1. Sn$_{2}$Ge$_{2}$Se$_{3}$Te in Pm, +1.5% biaxial strain in the (001) plane: PBE+rVV10L calculated minimum vertical band gap 0.530 eV
2. Al$_{6}$TaTi in Cmmm: PET-MAD-S 1.6 (machine-learned potential) ΔE$_{f}$ -0.41 eV atom⁻¹
3. geikielite (magnesium titanate) in R-3: WC calculated bandgap energy 3.54 eV; vs experiment: band gap 3.7 eV (298 K)
4. zinc thiogallate (ZnGa$_{2}$S$_{4}$) in Aem2: PBE+D4 ΔE$_{f}$ -0.87 eV atom⁻¹